First-principles data

[r2SCAN meta-GGA] Al2Cu [Pmmm, orthorhombic]: calculated band gap = 0.0 eV; vs experimental value: Al2Cu (Al2Cu type, I4/mcm): band gap = 0 eV (a metal, no gap)
[HISS] Au3Ga3SSe5 [Cm, monoclinic], at the lattice parameters of In3Ga3SSe5: calculated band gap = 0.0 eV
[BEEF-vdW] CuAgCoBr4 [I-4, tetragonal]: calculated band gap = 0.8 eV
[N12-SX] Hg3PbS4 [P-43m, cubic]: calculated band gap = 1.3 eV
[PBEsol+DMFT] Fe3Pt2Pd [P4/mmm]: calculated band gap = 0.0 eV
[GW (G₀W₀@r2SCAN)] Al3P2Sb [I-4m2], +2% uniaxial strain along [001]: calculated band gap = 1.6 eV
[MS-PBEl] Au4In7Cu [P-43m, cubic]: calculated band gap = 0.0 eV
[MN12-SX] monoclinic Ga2S3 [Cc]: calculated band gap = 3.0 eV; vs experimental value: band gap = 3.2 eV
[r2SCAN+D4] MgCdZn2Se4 [P-42m, tetragonal]: calculated band gap = 1.9 eV
[vdW-DF-cx] Ag4CaSb2 [R-3m]: calculated band gap = 0.0 eV
[rev-vdW-DF2] Ti3MoCN [Imm2, orthorhombic]: calculated band gap = 0.0 eV
[HSE06 hybrid DFT] ordered Al0.6Ga0.4As [Imm2, orthorhombic]: calculated band gap = 2.1 eV